When a free-standing 0.67 nm thick (010) film of NiSi [Pnma] (4 atomic layers, with 3.5 F atoms/nm² adsorbed in an ordered layer on the top face) is calculated with RPBE on rescaled r2SCAN geometries (remark: this method missed its lab check on elements' work functions), the WF (avg. of top and bottom faces) is 4.90 eV.